YNiAl2 [Cmmm], (100) surface, 6.2 Å film
functional: DFT (r2SCAN)
E_vac − EF: 4.12 eV

W4Mo2C3 [Cm], (010) surface, 4.5 Å film
functional: hybrid DFT (HSE06)
E_vac − EF: 4.32 eV

BaRhB (101) surface [P4/nmm, No. 129], film thickness 10.8 Å
functional: DFT (r2SCAN)
E_vac − EF: 3.10 eV

MgTiZn (001) surface [P4/nmm, No. 129], film thickness 10.3 Å
functional: DFT-LDA
E_vac − EF: 3.80 eV